Simulation summary

Crystal	Symmetry	Case	Theory	Result
AlZn3CuPt9Ni2	#47	-	r²SCAN	cell volume per atom 14.0 Å³ per atom
2H ε-gallium selenide	-	-	optB86b-vdW	magnetic moment per atom 0.00 μB/atom
KNaLa2V2O8	P4/nmm	-	HSE06	calculated minimum direct energy gap 3.05 eV
Sc5Hf2B13	Pm	-	r²SCAN	E_form -0.82 eV per atom
Sn2O(SO4) (tin(II) oxysulfate)	#114	H in an interstitial position (H_i)	r2SCAN, against HSE06's band edges	donor energy level below the bottom of the conduction band 2.14 eV; min(E_T − E_V, E_C − E_T) for the deepest defect level 2.14 eV; acceptor energy level E_A measured from the top of the valence band 2.45 eV; H⁺ interstitial formation energy at the valence band edge -0.73 eV
TaScN	#129	(001)-oriented surface, slab: large	learned potential, on a structure that it relaxed and DFT didn't	ΔE_O* (MLFF energy and relaxation, not DFT-relaxed) -0.94 eV
GaMnO3	#12	-	r²SCAN	magnetic moment per atom 0.00 μB/atom
YTe3	Cmcm	-	r2SCAN+rVV10	density ρ 6.50 g cm⁻³; decomposition energy (negative if stable) -26 meV/atom; E_coh 4.03 eV per atom; DOS at the Fermi level 0.20 per eV per atom